Simulation summary

r2SCAN gives CaRhSi2 (calcium rhodium silicide) [Cmcm] a ρ_calc of 4.56 g/cm^3, an energy above the convex hull of competing phases of 38 meV/atom, an E_coh of 4.99 eV per atom and a DOS at E_F of 0.39 per eV per atom.
Boltzmann equation in r2SCAN predicts that MgCdTe2 [I-42d] (temperature: 300) has a BTE-calculated mean phonon thermal conductivity κ_ph at 300 K using the r²SCAN functional of 5.09 W m-1 K-1, a smallest eigenvalue of the κ_L tensor at 300 K (r2SCAN-BTE) of 5.08 W m-1 K-1, a r2SCAN Boltzmann-transport lattice thermal conductivity anisotropy (highest/lowest direction) at 300 K of 1.00, a r2SCAN BTE mode-averaged phonon linewidth normalized by frequency at 300 K of 1.22 % and a wave-like tunneling fraction of the lattice thermal conductivity at 300 K from the Boltzmann transport equation with r2SCAN of 1.52 %.
HSE06+D3 gives CdZn3S4 (cadmium zinc sulfide) [P-43m] a total magnetic moment per atom of 0.0 μ_B/atom.
r2SCAN predicts that Sc8CN3 [R-3m] has a volume of 16 Å³ per atom.